DFT results

We ran TASK on PuSe2 in P4/nmm ((001)-plane biaxial strain: +1.5%) and found that its net magnetic moment is 1.7 μB per atom.
We ran EV93 on NaMnVF6 in P312 and found that its net magnetic moment is 0.8 μB per atom.
When InMnGaCl6 in P312 (ferromagnetic (10-10) sheets with alternating magnetization) is calculated with r²SCAN, the net magnetic moment is 0.0 μB per atom.
We ran r²SCAN-L on LiMgFeO3 in Imm2 and found that its net magnetic moment is 0.0 μB per atom.